{"compound": "tetragonal strontium titanium niobium oxide (Sr2TiNbO6)", "space_group": "P4/mmm", "system": "-1% isotropic strain within the (001) plane", "method": "vdW-DF-cx", "near-Fermi-level density of states (DOS, window half-width ≈ 0.2 eV) [states/eV per atom]": 0.197}
{"compound": "orthorhombic hafnium niobium titanium silicide (HfNbTi2Si4)", "space_group": "Pmmm", "system": "pressure: 7.5 GPa", "method": "PBEsol", "near-Fermi-level density of states (DOS, window half-width ≈ 0.2 eV) [states/eV per atom]": 0.540}
{"compound": "InB2N2Sb", "space_group": "P3m1", "method": "r2SCAN+D3(BJ)", "near-Fermi-level density of states (DOS, window half-width ≈ 0.2 eV) [states/eV per atom]": 0.123}
{"compound": "trigonal RhAsF", "space_group": "P3m1", "system": "pressure: 2 GPa", "method": "vdW-DF-cx", "near-Fermi-level density of states (DOS, window half-width ≈ 0.2 eV) [states/eV per atom]": 0.843, "⟨vF⟩ [10⁵ m/s]": 2.421}
{"compound": "orthorhombic zirconium titanium nitride (ZrTi2N3)", "space_group": "Immm", "system": "(001)-plane biaxial strain: -3%, cell clamped out of plane", "method": "r2SCAN+rVV10", "near-Fermi-level density of states (DOS, window half-width ≈ 0.2 eV) [states/eV per atom]": 0.385}
{"compound": "hexagonal Sb2Te", "space_group": "P-3m1", "method": "r²SCAN", "remark": "doubtful", "near-Fermi-level density of states (DOS, window half-width ≈ 0.2 eV) [states/eV per atom]": 0.095}
{"compound": "InP", "space_group": "P63/mmc", "method": "PBE", "near-Fermi-level density of states (DOS, window half-width ≈ 0.2 eV) [states/eV per atom]": 0.366, "⟨vF⟩ [10⁵ m/s]": 6.510, "energy difference ΔE with respect to the zincblende phase [meV/atom]": 303.9}
{"compound": "beta-TiPt", "method": "WC", "near-Fermi-level density of states (DOS, window half-width ≈ 0.2 eV) [states/eV per atom]": 1.381, "⟨vF⟩ [10⁵ m/s]": 4.002}
{"compound": "tetragonal In", "space_group": "I41/amd", "method": "LDA", "near-Fermi-level density of states (DOS, window half-width ≈ 0.2 eV) [states/eV per atom]": 0.520, "⟨vF⟩ [10⁵ m/s]": 13.30}
{"compound": "SrAgNiAs2", "space_group": "I-4m2", "method": "SCAN", "near-Fermi-level density of states (DOS, window half-width ≈ 0.2 eV) [states/eV per atom]": 0.360}
{"compound": "TiMoH", "space_group": "Cm", "method": "PBE+D2", "near-Fermi-level density of states (DOS, window half-width ≈ 0.2 eV) [states/eV per atom]": 0.748, "⟨vF⟩ [10⁵ m/s]": 3.429}
{"compound": "trigonal titanium molybdenum nitride (TiMoN2)", "space_group": "P3m1", "method": "PBE", "near-Fermi-level density of states (DOS, window half-width ≈ 0.2 eV) [states/eV per atom]": 0.440, "⟨vF⟩ [10⁵ m/s]": 2.427}
{"compound": "rhombohedral TiHfCN", "space_group": "R3m", "method": "PBE", "near-Fermi-level density of states (DOS, window half-width ≈ 0.2 eV) [states/eV per atom]": 0.296, "⟨vF⟩ [10⁵ m/s]": 6.686}
{"compound": "vacancy-ordered double perovskite Cs2MoCl6", "space_group": "Fm-3m", "method": "PBE", "near-Fermi-level density of states (DOS, window half-width ≈ 0.2 eV) [states/eV per atom]": 0.768, "spin polarization near the Fermi level [%]": 100, "G_Hill [GPa]": 3.53, "Young's modulus (Voigt–Reuss–Hill average) [GPa]": 9.30, "c11 [GPa]": 11.45, "c12 [GPa]": 6.98}
{"compound": "cubic hafnium titanium nitride (Hf3TiN4)", "space_group": "Pm-3m", "system": "+1.5% [111] uniaxial strain, lateral dimensions fixed", "method": "r²SCAN", "near-Fermi-level density of states (DOS, window half-width ≈ 0.2 eV) [states/eV per atom]": 0.382, "axial stress under uniaxial loading (tensile positive) [GPa]": 6.822}
{"compound": "monoclinic Cr2VAs2I2", "space_group": "C2/m", "system": "+2% isotropic strain within the (001) plane", "method": "PBEsol", "near-Fermi-level density of states (DOS, window half-width ≈ 0.2 eV) [states/eV per atom]": 0.403, "spin polarization near the Fermi level [%]": 75.58, "maximum site-projected spin moment [μB]": 2.974, "E_strain [meV/atom]": 3.836, "average in-plane normal stress (+ tensile, − compressive) [GPa]": 1.190}